Simulation summary

Compound & Symmetry & Method & Result \\
\hline
perovskite GaO$_3$Y & - & an optimally tuned hybrid (PBE-based, with a spin-orbit correction) & excess of the minimum direct energy gap over E$_g$ as predicted by the optimally tuned hybrid 0.00 eV \\
rhombohedral perovskite lanthanum aluminum oxide & - & an optimally tuned hybrid (PBE-based, with a spin-orbit correction) & excess of the minimum direct energy gap over E$_g$ as predicted by the optimally tuned hybrid 0.02 eV \\
tetragonal LaNa$_{14}$O$_{20}$Si$_4$Tc & I$\bar{4}$ & an optimally tuned hybrid (PBE-based, with a spin-orbit correction) & excess of the minimum direct energy gap over E$_g$ as predicted by the optimally tuned hybrid 0.00 eV \\
orthorhombic beryllium silicon nitride & Pna2$_1$ & an optimally tuned hybrid (PBE-based) & excess of the minimum direct energy gap over E$_g$ as predicted by the optimally tuned hybrid 0.17 eV; tuned SR EXX fraction 29.8 %; Wannier spread Ω of the orbital used for tuning 1.22 Å² \\
monoclinic rubidium polyphosphate & P2$_1$/c & an optimally tuned hybrid (PBE-based, with a spin-orbit correction) & excess of the minimum direct energy gap over E$_g$ as predicted by the optimally tuned hybrid 0.00 eV \\
orthorhombic AuBaTe$_3$Y & Cmcm & an optimally tuned hybrid (PBE-based, with a spin-orbit correction) & excess of the minimum direct energy gap over E$_g$ as predicted by the optimally tuned hybrid 0.30 eV \\
cristobalite silicon(IV) oxide & P4$_1$2$_1$2 & an optimally tuned hybrid (PBE-based) & excess of the minimum direct energy gap over E$_g$ as predicted by the optimally tuned hybrid 0.00 eV; tuned SR EXX fraction 40.1 %; Wannier spread Ω of the orbital used for tuning 1.17 Å² \\